Computed values

YAlB₂N₄ (R3m) by PBEsol → hole effective mass (harmonic mean over directions) 0.722 m_0
MgTa₂O₆ (P4₂/mnm), +3.6% uniaxial strain along [001], other dimensions held by PBEsol → hole effective mass (harmonic mean over directions) 1.910 m_0, E(ε) − E(0) 16.41 meV/atom, axial stress under uniaxial loading (tensile positive) 12.77 GPa
SnGeSiS₆ (Cc) by r²SCAN (remark: doubtful) → hole effective mass (harmonic mean over directions) 1.270 m_0
In2TeSe, sheet by LDA → hole effective mass (harmonic mean over directions) 0.810 m_0
Al₄N₃P (P6̄m2) by PBE+D3(BJ) → hole effective mass (harmonic mean over directions) 1.494 m_0
LaScAlN3 (P3m1) by r²SCAN → hole effective mass (harmonic mean over directions) 0.614 m_0
Zr₃Ge₃N₈ (P6̄) by PBEsol → hole effective mass (harmonic mean over directions) 1.266 m_0
GaB₃N₃P (Cm) by vdW-DF-C09 (remark: doubtful) → hole effective mass (harmonic mean over directions) 0.707 m_0